With r2SCAN, we obtain for MgRh2Zn2 (C2/m) an imaginary part of the interband dielectric function at 0.5 eV of 53, an imaginary part of the interband dielectric function at 0.75 eV of 51, an imaginary part of the interband dielectric function at 1 eV of 41, an imaginary part of the interband dielectric function at 1.25 eV of 30, an imaginary part of the interband dielectric function at 1.5 eV of 23 and an imaginary part of the interband dielectric function at 2 eV of 17.

Calculations on Ca2Rh3PdAs4 (P-4m2) with r2SCAN yield an imaginary part of the interband dielectric function at 0.5 eV of 66, an imaginary part of the interband dielectric function at 0.75 eV of 44, an imaginary part of the interband dielectric function at 1 eV of 25, an imaginary part of the interband dielectric function at 1.25 eV of 29, an imaginary part of the interband dielectric function at 1.5 eV of 18 and an imaginary part of the interband dielectric function at 2 eV of 8.4.

Calculations on AgPdF4 (I4/mcm) with r2SCAN yield an imaginary part of the interband dielectric function at 0.5 eV of 5.8, an imaginary part of the interband dielectric function at 0.75 eV of 8.6, an imaginary part of the interband dielectric function at 1 eV of 7.2, an imaginary part of the interband dielectric function at 1.25 eV of 2.6, an imaginary part of the interband dielectric function at 1.5 eV of 3.3 and an imaginary part of the interband dielectric function at 2 eV of 4.2.

Calculations on Ag2Al (Cm) with r2SCAN yield an imaginary part of the interband dielectric function at 3 eV of 10 and an imaginary part of the interband dielectric function at 5 eV of 3.7.

With r2SCAN, we obtain for ScMgRh2 (P4/mmm) an imaginary part of the interband dielectric function at 3 eV of 8.3 and an imaginary part of the interband dielectric function at 5 eV of 12.

With r2SCAN, we obtain for Sc4PbC2S (P-6m2) an imaginary part of the interband dielectric function at 3 eV of 9.1 and an imaginary part of the interband dielectric function at 5 eV of 7.8.

Calculations on Y2SnGe2 (P4/mbm) with r2SCAN yield an imaginary part of the interband dielectric function at 0.5 eV of 55, an imaginary part of the interband dielectric function at 0.75 eV of 33, an imaginary part of the interband dielectric function at 1 eV of 39, an imaginary part of the interband dielectric function at 1.25 eV of 38, an imaginary part of the interband dielectric function at 1.5 eV of 36 and an imaginary part of the interband dielectric function at 2 eV of 19.

Calculations on La2Pt3SnSi4 (P-4m2) with r2SCAN yield an imaginary part of the interband dielectric function at 0.5 eV of 65, an imaginary part of the interband dielectric function at 0.75 eV of 24, an imaginary part of the interband dielectric function at 1 eV of 19, an imaginary part of the interband dielectric function at 1.25 eV of 20, an imaginary part of the interband dielectric function at 1.5 eV of 20 and an imaginary part of the interband dielectric function at 2 eV of 17.

Calculations on La3RuAl3Ge2 (P-62m) with r2SCAN yield an imaginary part of the interband dielectric function at 3 eV of 23 and an imaginary part of the interband dielectric function at 5 eV of 7.8.

With r2SCAN, we obtain for YCoAl4 (Pmma) an imaginary part of the interband dielectric function at 0.5 eV of 23, an imaginary part of the interband dielectric function at 0.75 eV of 20, an imaginary part of the interband dielectric function at 1 eV of 28, an imaginary part of the interband dielectric function at 1.25 eV of 39, an imaginary part of the interband dielectric function at 1.5 eV of 44 and an imaginary part of the interband dielectric function at 2 eV of 25.

Calculations on Hf4Ni3P8 (P-4m2) with r2SCAN yield an imaginary part of the interband dielectric function at 0.5 eV of 73, an imaginary part of the interband dielectric function at 0.75 eV of 46, an imaginary part of the interband dielectric function at 1 eV of 44, an imaginary part of the interband dielectric function at 1.25 eV of 36, an imaginary part of the interband dielectric function at 1.5 eV of 27 and an imaginary part of the interband dielectric function at 2 eV of 18.

Calculations on SrLaIr (P21/m) with r2SCAN yield an imaginary part of the interband dielectric function at 0.5 eV of 49, an imaginary part of the interband dielectric function at 0.75 eV of 39, an imaginary part of the interband dielectric function at 1 eV of 31, an imaginary part of the interband dielectric function at 1.25 eV of 25, an imaginary part of the interband dielectric function at 1.5 eV of 15 and an imaginary part of the interband dielectric function at 2 eV of 8.8.

Calculations on Au6Bi5 (Cmmm) with r2SCAN yield an imaginary part of the interband dielectric function at 3 eV of 12 and an imaginary part of the interband dielectric function at 5 eV of 4.8.

Calculations on CuZnGa3 (C2/m) with r2SCAN yield an imaginary part of the interband dielectric function at 0.5 eV of 126, an imaginary part of the interband dielectric function at 0.75 eV of 80, an imaginary part of the interband dielectric function at 1 eV of 58, an imaginary part of the interband dielectric function at 1.25 eV of 39, an imaginary part of the interband dielectric function at 1.5 eV of 31 and an imaginary part of the interband dielectric function at 2 eV of 23.

Calculations on Pd5CuZn4 (P4/mmm) with r2SCAN yield an imaginary part of the interband dielectric function at 0.5 eV of 32, an imaginary part of the interband dielectric function at 0.75 eV of 28, an imaginary part of the interband dielectric function at 1 eV of 21, an imaginary part of the interband dielectric function at 1.25 eV of 19, an imaginary part of the interband dielectric function at 1.5 eV of 16 and an imaginary part of the interband dielectric function at 2 eV of 12.

With r2SCAN, we obtain for Sc6SnAs3P2 (C2/m) an imaginary part of the interband dielectric function at 0.5 eV of 20, an imaginary part of the interband dielectric function at 0.75 eV of 16, an imaginary part of the interband dielectric function at 1 eV of 14, an imaginary part of the interband dielectric function at 1.25 eV of 15, an imaginary part of the interband dielectric function at 1.5 eV of 14 and an imaginary part of the interband dielectric function at 2 eV of 13.

With r2SCAN, we obtain for Ta2Rh5Al (Pbam) an imaginary part of the interband dielectric function at 3 eV of 32 and an imaginary part of the interband dielectric function at 5 eV of 11.

Calculations on Ta4MnCo (I422) with r2SCAN yield an imaginary part of the interband dielectric function at 3 eV of 20 and an imaginary part of the interband dielectric function at 5 eV of 11.

Calculations on Ti2GeSi (Amm2) with r2SCAN yield an imaginary part of the interband dielectric function at 0.5 eV of 67, an imaginary part of the interband dielectric function at 0.75 eV of 50, an imaginary part of the interband dielectric function at 1 eV of 35, an imaginary part of the interband dielectric function at 1.25 eV of 26, an imaginary part of the interband dielectric function at 1.5 eV of 23 and an imaginary part of the interband dielectric function at 2 eV of 18.

Calculations on Yb2Pt2Pb (P4/mbm) with r2SCAN yield an imaginary part of the interband dielectric function at 3 eV of 12 and an imaginary part of the interband dielectric function at 5 eV of 6.4.

With r2SCAN, we obtain for CrFe2 (I4/mmm) an imaginary part of the interband dielectric function at 3 eV of 27 and an imaginary part of the interband dielectric function at 5 eV of 7.5.

Calculations on CaNiCu (Cm) with r2SCAN yield an imaginary part of the interband dielectric function at 3 eV of 8.3 and an imaginary part of the interband dielectric function at 5 eV of 4.3.

With r2SCAN, we obtain for WPd2Au (P4/mmm) an imaginary part of the interband dielectric function at 3 eV of 21 and an imaginary part of the interband dielectric function at 5 eV of 8.2.

Calculations on tetragonal HfH2 with r2SCAN yield an imaginary part of the interband dielectric function at 3 eV of 12 and an imaginary part of the interband dielectric function at 5 eV of 4.8.

Calculations on PdCuZn2 (Pmmn) with r2SCAN yield an imaginary part of the interband dielectric function at 3 eV of 7.0 and an imaginary part of the interband dielectric function at 5 eV of 6.6.

Calculations on TmMgGa (P-62m) with r2SCAN yield an imaginary part of the interband dielectric function at 0.5 eV of 23, an imaginary part of the interband dielectric function at 0.75 eV of 31, an imaginary part of the interband dielectric function at 1 eV of 41, an imaginary part of the interband dielectric function at 1.25 eV of 42, an imaginary part of the interband dielectric function at 1.5 eV of 41 and an imaginary part of the interband dielectric function at 2 eV of 30.

With r2SCAN, we obtain for LaNi2Bi2 (P4/nmm) an imaginary part of the interband dielectric function at 0.5 eV of 76, an imaginary part of the interband dielectric function at 0.75 eV of 44, an imaginary part of the interband dielectric function at 1 eV of 29, an imaginary part of the interband dielectric function at 1.25 eV of 16, an imaginary part of the interband dielectric function at 1.5 eV of 16 and an imaginary part of the interband dielectric function at 2 eV of 16.

Calculations on Mg4ZnGa3 (P4/mmm) with r2SCAN yield an imaginary part of the interband dielectric function at 3 eV of 19 and an imaginary part of the interband dielectric function at 5 eV of 1.7.

Calculations on YIrZn2 (Pnma) with r2SCAN yield an imaginary part of the interband dielectric function at 0.5 eV of 68, an imaginary part of the interband dielectric function at 0.75 eV of 37, an imaginary part of the interband dielectric function at 1 eV of 27, an imaginary part of the interband dielectric function at 1.25 eV of 24, an imaginary part of the interband dielectric function at 1.5 eV of 23 and an imaginary part of the interband dielectric function at 2 eV of 17.

With r2SCAN, we obtain for LaMg11In (C2/m) an imaginary part of the interband dielectric function at 0.5 eV of 73, an imaginary part of the interband dielectric function at 0.75 eV of 67, an imaginary part of the interband dielectric function at 1 eV of 61, an imaginary part of the interband dielectric function at 1.25 eV of 60, an imaginary part of the interband dielectric function at 1.5 eV of 43 and an imaginary part of the interband dielectric function at 2 eV of 19.

Calculations on Nb6RhPt5 (Immm) with r2SCAN yield an imaginary part of the interband dielectric function at 3 eV of 17 and an imaginary part of the interband dielectric function at 5 eV of 14.

Calculations on Sc3Te4 (Cmmm) with r2SCAN+rVV10 yield an imaginary part of the interband dielectric function at 3 eV of 7.6 and an imaginary part of the interband dielectric function at 5 eV of 7.7.